Calculated properties

compound; system; method; remark; calculated minority-channel Te p gap-level centroid, E − E_VBM [eV]; calculated E_min − E_VBM of the minority-spin Te p in-gap band [eV]; calculated top of the minority-spin Te p impurity band in the band gap, measured from the valence band maximum [eV]; occupancy of the minority-spin in-gap Te p level [%]; Te-projected weight of the minority-spin Te p level within the bandgap [%]
AlN (P63mc) with Te on 2.78% of the N sites (1.3×10²¹ cm⁻³); periodic array of neutral dopants, at the undoped r2SCAN lattice, site symmetry m, no spin-orbit coupling; r²SCAN; "not checked against measurements; the valence band edge is ill-defined"; 0.56; 0.31; 1.02; 100; 41